Calculated properties

| Crystal | Symmetry | Functional | Result |
|---|---|---|---|
| YScZr2 | Amm2 | DFT (r2SCAN) | average volume of yttrium atoms by Bader partitioning 20.4 Å³; average volume of scandium atoms by Bader partitioning 16.0 Å³; average volume of zirconium atoms by Bader partitioning 33.4 Å³ |
| NbVC2 | R-3m | DFT (r2SCAN) | average volume of niobium atoms by Bader partitioning 10.4 Å³; average volume of vanadium atoms by Bader partitioning 7.8 Å³; average volume of carbon atoms by Bader partitioning 11.2 Å³ |
| C6H18MgN4O12S2 | P-1 | r2SCAN+rVV10 | average volume of nitrogen atoms by Bader partitioning 12.8 Å³; average volume of hydrogen atoms by Bader partitioning 2.9 Å³; average volume of magnesium atoms by Bader partitioning 4.6 Å³; average volume of carbon atoms by Bader partitioning 10.4 Å³; average volume of oxygen atoms by Bader partitioning 18.3 Å³; average volume of sulfur atoms by Bader partitioning 5.2 Å³ |
| TaPt2Cu | Pmmn | DFT (r2SCAN) | average volume of tantalum atoms by Bader partitioning 12.1 Å³; average volume of platinum atoms by Bader partitioning 18.1 Å³; average volume of copper atoms by Bader partitioning 11.0 Å³ |
| YCd3 | Cmcm | DFT (r2SCAN) | average volume of yttrium atoms by Bader partitioning 17.6 Å³; average volume of cadmium atoms by Bader partitioning 25.2 Å³ |
| Mg3UN4 | I4/mmm | DFT (r2SCAN) | average volume of magnesium atoms by Bader partitioning 4.9 Å³; average volume of uranium atoms by Bader partitioning 14.5 Å³; average volume of nitrogen atoms by Bader partitioning 15.5 Å³ |
| SrGd2O4 | Fd-3m | DFT (r2SCAN) | average volume of strontium atoms by Bader partitioning 20.4 Å³; average volume of gadolinium atoms by Bader partitioning 15.0 Å³; average volume of oxygen atoms by Bader partitioning 17.9 Å³ |
| Sr3MgRu2O9 | P-3m1 | DFT (r2SCAN) | average volume of strontium atoms by Bader partitioning 15.8 Å³; average volume of magnesium atoms by Bader partitioning 4.3 Å³; average volume of ruthenium atoms by Bader partitioning 9.4 Å³; average volume of oxygen atoms by Bader partitioning 12.5 Å³ |
| ε-thulium sesquisulfide | - | DFT (r2SCAN) | average volume of thulium atoms by Bader partitioning 14.6 Å³; average volume of sulfur atoms by Bader partitioning 30.5 Å³ |
| V6NiIr | Pm-3 | DFT (r2SCAN) | average volume of vanadium atoms by Bader partitioning 10.9 Å³; average volume of nickel atoms by Bader partitioning 16.1 Å³; average volume of iridium atoms by Bader partitioning 22.3 Å³ |
| VRu2Pt | P4/mmm | DFT (r2SCAN) | average volume of vanadium atoms by Bader partitioning 9.0 Å³; average volume of ruthenium atoms by Bader partitioning 14.5 Å³; average volume of platinum atoms by Bader partitioning 17.0 Å³ |
| CaC2-type barium acetylide | - | DFT (r2SCAN) | average volume of barium atoms by Bader partitioning 27.5 Å³; average volume of carbon atoms by Bader partitioning 21.0 Å³ |
| La3Rh4In7 | C2/m | DFT (r2SCAN) | average volume of lanthanum atoms by Bader partitioning 22.7 Å³; average volume of rhodium atoms by Bader partitioning 23.8 Å³; average volume of indium atoms by Bader partitioning 22.0 Å³ |
| Pb4I3Br5 | P3m1 | r2SCAN+rVV10 | average volume of lead atoms by Bader partitioning 26.0 Å³; average volume of iodine atoms by Bader partitioning 48.6 Å³; average volume of bromine atoms by Bader partitioning 39.7 Å³ |
| Tl2PbThS4 | P2/m | r2SCAN+rVV10 | average volume of thallium atoms by Bader partitioning 30.9 Å³; average volume of lead atoms by Bader partitioning 24.4 Å³; average volume of thorium atoms by Bader partitioning 21.2 Å³; average volume of sulfur atoms by Bader partitioning 29.5 Å³ |
| C7H4CuNS2 | I-4 | r2SCAN+rVV10 | average volume of nitrogen atoms by Bader partitioning 12.3 Å³; average volume of hydrogen atoms by Bader partitioning 6.4 Å³; average volume of copper atoms by Bader partitioning 13.9 Å³; average volume of carbon atoms by Bader partitioning 10.6 Å³; average volume of sulfur atoms by Bader partitioning 26.7 Å³ |
| KLiTe2 | Pnma | r2SCAN+rVV10 | average volume of potassium atoms by Bader partitioning 22.1 Å³; average volume of lithium atoms by Bader partitioning 4.2 Å³; average volume of tellurium atoms by Bader partitioning 50.5 Å³ |
| MnTaNbO6 | P21212 | r2SCAN+U | average volume of manganese atoms by Bader partitioning 9.7 Å³; average volume of tantalum atoms by Bader partitioning 9.3 Å³; average volume of niobium atoms by Bader partitioning 9.3 Å³; average volume of oxygen atoms by Bader partitioning 13.0 Å³ |
| Pd4Ge | Cmmm | DFT (r2SCAN) | average volume of palladium atoms by Bader partitioning 16.7 Å³; average volume of germanium atoms by Bader partitioning 12.2 Å³ |
| Fe2Co3Ir2 | C2/m | DFT (r2SCAN) | average volume of iron atoms by Bader partitioning 10.1 Å³; average volume of cobalt atoms by Bader partitioning 11.0 Å³; average volume of iridium atoms by Bader partitioning 16.5 Å³ |
| Bi3CrSe6 | P21/m | r2SCAN+rVV10 | average volume of bismuth atoms by Bader partitioning 25.0 Å³; average volume of chromium atoms by Bader partitioning 11.3 Å³; average volume of selenium atoms by Bader partitioning 31.2 Å³ |
| C5H7FO4 | P21/c | r2SCAN+rVV10 | average volume of carbon atoms by Bader partitioning 6.6 Å³; average volume of hydrogen atoms by Bader partitioning 5.5 Å³; average volume of oxygen atoms by Bader partitioning 14.8 Å³; average volume of fluorine atoms by Bader partitioning 13.8 Å³ |
| Rh2Pt3Cu3 | Immm | DFT (r2SCAN) | average volume of rhodium atoms by Bader partitioning 14.1 Å³; average volume of platinum atoms by Bader partitioning 16.8 Å³; average volume of copper atoms by Bader partitioning 10.2 Å³ |
| Cs2CoPd2S4 | Fmmm | r2SCAN+rVV10 | average volume of cesium atoms by Bader partitioning 35.7 Å³; average volume of cobalt atoms by Bader partitioning 13.3 Å³; average volume of palladium atoms by Bader partitioning 19.2 Å³; average volume of sulfur atoms by Bader partitioning 26.4 Å³ |
| Zr2ON2 | P1 | DFT (r2SCAN) | average volume of zirconium atoms by Bader partitioning 10.9 Å³; average volume of oxygen atoms by Bader partitioning 13.3 Å³; average volume of nitrogen atoms by Bader partitioning 15.0 Å³ |
| Zr4RuN2 | Cmcm | DFT (r2SCAN) | average volume of zirconium atoms by Bader partitioning 14.1 Å³; average volume of ruthenium atoms by Bader partitioning 26.4 Å³; average volume of nitrogen atoms by Bader partitioning 13.0 Å³ |
| CaNi3AgB | P6/mmm | DFT (r2SCAN) | average volume of calcium atoms by Bader partitioning 12.8 Å³; average volume of nickel atoms by Bader partitioning 13.9 Å³; average volume of silver atoms by Bader partitioning 19.1 Å³; average volume of boron atoms by Bader partitioning 7.8 Å³ |
| LuCoIr2B2 | Cmmm | DFT (r2SCAN) | average volume of lutetium atoms by Bader partitioning 12.9 Å³; average volume of cobalt atoms by Bader partitioning 10.8 Å³; average volume of iridium atoms by Bader partitioning 17.4 Å³; average volume of boron atoms by Bader partitioning 7.3 Å³ |
| Mg2PdSn | P63/mmc | DFT (r2SCAN) | average volume of magnesium atoms by Bader partitioning 7.1 Å³; average volume of palladium atoms by Bader partitioning 34.5 Å³; average volume of tin atoms by Bader partitioning 30.0 Å³ |
| CeUH2Br4 | P-6m2 | r2SCAN+rVV10 | average volume of cerium atoms by Bader partitioning 19.1 Å³; average volume of uranium atoms by Bader partitioning 20.6 Å³; average volume of hydrogen atoms by Bader partitioning 7.8 Å³; average volume of bromine atoms by Bader partitioning 34.7 Å³ |
| Ba2RuIr3O12 | Cm | DFT (r2SCAN) | average volume of barium atoms by Bader partitioning 28.0 Å³; average volume of ruthenium atoms by Bader partitioning 9.6 Å³; average volume of iridium atoms by Bader partitioning 11.3 Å³; average volume of oxygen atoms by Bader partitioning 12.9 Å³ |
| SrTi2O5 | Cmcm | DFT (r2SCAN) | average volume of strontium atoms by Bader partitioning 16.0 Å³; average volume of titanium atoms by Bader partitioning 7.0 Å³; average volume of oxygen atoms by Bader partitioning 13.5 Å³ |